{"compound": "Fe₃ZnSb₈", "space_group": "P2/m, no. 10", "system": "(212) face", "method": "r²SCAN", "work function [eV]": 4.6}